Ti2TaMo3 (No. 156) by EAM (force field) (remark: without LO-TO splitting) → ω_max(Γ) 314 cm⁻¹
Fe5NiGa2 (No. 139), biaxially strained by -3% in the (100) plane by GGA-PBEsol (remark: without LO-TO splitting) → ω_max(Γ) 353 cm⁻¹
FeSi2 (No. 123), -1% [001] uniaxial strain by PET-OMat-S (machine-learned potential) (remark: without LO-TO splitting) → ω_max(Γ) 546 cm⁻¹
NaICl6 (No. 148) by r²SCAN (remark: without LO-TO splitting) → ω_max(Γ) 284 cm⁻¹